DFT results

Q: What does DFT (PBE) give for Ni2Mn5O12 (space group R-3)?
A: The density is 5.48 g/cm³, the energy above competing phases is 27 meV/atom and the cohesive energy is 4.98 eV/atom.